Relaxed structures from a DFT study of cleavage through a sheet of Pd on Ir sites in the (111) plane of Ir (Fm-3m); 3.91 Pd per nm² or 1 per 4 primitive cells of the plane, neutral cell, cut between atomic planes 2.22 Å apart

They can include metastable forms, forms that only their symmetry keeps from distorting, and reference structures, such as a clean host or a free molecule. Many lattices were held, and may come from another functional. Learned potentials proposed many of the starting structures, and made any amorphous part.

A slab (27 Ir and 1 Pd atoms), relaxed in r2SCAN with the first 4 atoms held:
28
Lattice="5.4355 0 0 2.7177 4.7073 0 0 0 25.8" pbc="T T F"
Ir 1.359 0.784 12.907
Ir 4.077 0.784 12.907
Ir 2.718 3.138 12.907
Ir 5.436 3.138 12.907
Ir 1.359 0.784 6.307
Ir 4.077 0.786 6.306
Ir 2.72 3.137 6.306
Ir 5.435 3.137 6.306
Ir 2.718 1.569 8.465
Ir 5.436 1.569 8.465
Ir 4.077 3.922 8.465
Ir 6.795 3.923 8.467
Ir 0 0 10.678
Ir 2.719 0 10.678
Ir 1.359 2.354 10.678
Ir 4.077 2.353 10.678
Ir 2.717 1.568 15.136
Ir 5.438 1.568 15.136
Ir 4.077 3.924 15.136
Ir 6.795 3.923 15.135
Ir 4.077 2.353 17.349
Ir 6.795 2.356 17.329
Ir 5.438 4.706 17.329
Ir 8.152 4.706 17.329
Ir 4.077 0.787 19.497
Ir 2.72 3.137 19.497
Ir 5.434 3.137 19.497
Pd 1.359 0.784 19.661

A periodic cell of the crystal with a sheet of the guest (Ir27Pd), relaxed in r2SCAN:
{"group": "R-3m", "cell": {"a": 5.435, "c": 46.703}, "sites": [["Ir", "6c", 0, 0, 0.1428], ["Ir", "6c", 0, 0, 0.2861], ["Ir", "6c", 0, 0, 0.4284], ["Ir", "9e", 0, 0.5, 0], ["Ir", "18h", 0.0001, 0.5, 0.5713], ["Ir", "18h", 0.0002, 0.5001, 0.1428], ["Ir", "18h", 0.0024, 0.5012, 0.2853], ["Pd", "3a", 0, 0, 0]]}
